When RaHgAs2O7 (P-1) is calculated with r2SCAN, the volume per atom is 15.7 Å3/atom.
We ran r2SCAN+U on CaLaMnFeO6 (Pc) and found that its volume per atom is 11.3 Å3/atom.
When Zr2Cr3Si (Cmcm) is calculated with r2SCAN, the volume per atom is 16.4 Å3/atom.
We ran r2SCAN on tetragonal PtCu$_2$Zn (I$\bar{4}$m2, #119) and found that its volume per atom is 12.9 Å3/atom.
We ran r2SCAN+rVV10 on trigonal LiMn$_2$ZrSe$_6$ (P$\bar{3}$m1, #164) and found that its volume per atom is 21.4 Å3/atom.
We ran r2SCAN on cubic SrMg$_{22}$Ga$_6$ (Fm$\bar{3}$m, #225) and found that its volume per atom is 22.6 Å3/atom.
When tetragonal La$_2$Ni$_3$PdSn$_4$ (P$\bar{4}$m2, #115) is calculated with r2SCAN, the volume per atom is 20.9 Å3/atom.
When monoclinic KNaBeCl$_4$ (P2$_1$/m, #11) is calculated with r2SCAN+rVV10, the volume per atom is 23.4 Å3/atom.
When Na3Rh3TiS8 (R-3m) is calculated with r2SCAN, the volume per atom is 18.8 Å3/atom.
When trigonal TlBaBiBr$_6$ (P$\bar{3}$1c, #163) is calculated with r2SCAN+rVV10, the volume per atom is 39.5 Å3/atom.
We ran r2SCAN on Sr2Rh3CuGa4 (P-4m2) and found that its volume per atom is 18.9 Å3/atom.
When monoclinic Li$_4$CuNi$_3$O$_8$ (C2/m, #12) is calculated with r2SCAN+U, the volume per atom is 8.5 Å3/atom.
We ran r2SCAN on monoclinic ordered SrGe$_{0.5}$Si$_{0.5}$ (P2$_1$/m, #11) and found that its volume per atom is 28.2 Å3/atom.
We ran r2SCAN on monoclinic Ti$_2$VPd$_8$ (C2/m, #12) and found that its volume per atom is 14.9 Å3/atom.
We ran r2SCAN on orthorhombic Ta$_3$FeRu$_2$ (Cmmm, #65) and found that its volume per atom is 15.4 Å3/atom.
When orthorhombic Mn$_3$Pt$_5$ (Cmmm, #65) is calculated with r2SCAN, the volume per atom is 14.8 Å3/atom.